{"compound": "Nb on Hf's site in a stack of monoclinic HfO2(010) between TiN(001) electrodes with 3.7 more O per nm²", "system": "2.9 Å from the electrode's outer plane at interface 1, at a site bonded to 6 O, 9.4×10¹³ per cm²", "method": "DFT (r2SCAN)", "remark": "one site in one model", "number of Bader electrons that the electrode gains from the defect": 0.41, "length of the Nb atom's shortest bond, to O [Å]": 1.8, "Bader charge of the Nb atom [e]": 2.84}